First-principles data

When Co substituting for Al in Pt2CuAl (P4/mmm) (1 in 8) is calculated with PBEsol, the DOS near E$_F$ (about ±0.4 eV) is 0.370 states/eV per atom, the spin polarisation near the Fermi level is -31.19 %, the net spin magnetization integrated over the cell is 2.614 μ_B and the largest on-site spin moment is 2.006 μ_B.
We ran r2SCAN on a neutral barium antisite on the calcium site in Ba$_5$Ca (Amm2) (36-site supercell) and found that its DOS near E$_F$ (about ±0.4 eV) is 1.638 states/eV per atom.
We ran r2SCAN on a neutral Al vacancy (site 1 of 6) in BaCa3Al8 (Cm) (36-atom cell) and found that its DOS near E$_F$ (about ±0.4 eV) is 0.468 states/eV per atom.
We ran PBEsol on a neutral silver antisite on the zinc site (14-fold site) in AgCu$_2$Zn$_3$ (P4/mmm) (24-site supercell) (remark: doubtful) and found that its DOS near E$_F$ (about ±0.4 eV) is 0.246 states/eV per atom.
When a neutral missing yttrium atom in Y$_2$Ir$_4$GaGe$_3$ (P$\bar{4}$m2) (30-site supercell) is calculated with HSE06, the DOS near E$_F$ (about ±0.4 eV) is 0.355 states/eV per atom.
When Nb$_2$Ir$_9$Rh (P4/mmm) is calculated with PBEsol, the DOS near E$_F$ (about ±0.4 eV) is 0.791 states/eV per atom.
We ran PBEsol on substitutional silver on the cobalt site in CsCoCl$_3$ (P6$_3$/mmc) (1 out of 6) and found that its DOS near E$_F$ (about ±0.4 eV) is 0.671 states/eV per atom, its spin polarisation near the Fermi level is -65.67 %, its net spin magnetization integrated over the cell is 15.99 μ_B and its largest on-site spin moment is 2.525 μ_B.
When Zr4RhCu3 (R-3m) is calculated with optB88-vdW, the DOS near E$_F$ (about ±0.4 eV) is 0.883 states/eV per atom.